Within vdW-DF-cx, TlPb5Sn2S4Se4 (P1) (middle pair) (remark: doubtful: it includes the strain energy of another functional's geometry) is found to have a binding energy Eb of the defect pair (negative for attraction) of 0.163 eV.

Sn2GeSiO8 (P2/m) was studied in MACE-MPA-0 (machine-learned potential), where its formation enthalpy equals -1.96 eV atom⁻¹.